Computed values

compound, space group, functional, result
Cs2InSbI6, R-3, r2SCAN+rVV10, Im ε_inter at ħω = 0.5 eV 3.9; Im ε_inter at ħω = 0.75 eV 4.6; Im ε_inter at ħω = 1 eV 9.4; Im ε_inter at ħω = 1.25 eV 11; Im ε_inter at ħω = 1.5 eV 11; Im ε_inter at ħω = 2 eV 8.8
triclinic Mn2Si4O11, P-1, r2SCAN+U, TC 6.1 K; mean-field critical temperature 34 K; Curie-Weiss temperature θCW -26 K; total magnon bandwidth W_mag 4.6 meV
tetragonal Ca2Pt3GeSi4, P-4m2, r2SCAN, density of states at the Fermi level with spin-orbit coupling 0.36 per eV per atom
RbIrHCl6, Pm, r2SCAN+rVV10, max. atomic-sphere spin moment ms 0.49 μ_B
La2Rh3Au, R-3m, r2SCAN, reflectivity at 450 nm 53 %; reflectivity at 550 nm 53 %; reflectivity at 633 nm 60 %; reflectivity at 650 nm 62 %
tetragonal V5NiIr4, P4/mmm, r2SCAN with spin–orbit coupling, m_orb(Ni) for M ∥ c 0.039 μ_B; Ni orbital moment for magnetization along the a axis 0.024 μ_B
tetragonal CaAg2InS4, I-42m, r2SCAN, atomic volume 22.1 Å3/atom
tetragonal TiCuGaSi, P4/nmm, r2SCAN, bulk elastic modulus 128 GPa